First-principles data

transition-state theory on r²SCAN+rVV10 predicts that a platinum adatom on gold (100) (remark: this method missed its lab check on barriers; the prefactor is assumed, and may be tenfold off) has a site-exchange rate per path with a top-layer atom, 25 °C of 9.9e+08 s⁻¹, a site-exchange rate per path with a top-layer atom, 100 °C of 4.7e+09 s⁻¹, a site-exchange rate per path with a top-layer atom, 250 °C of 2.8e+10 s⁻¹ and a site-exchange rate per path with a top-layer atom, 400 °C of 7.7e+10 s⁻¹.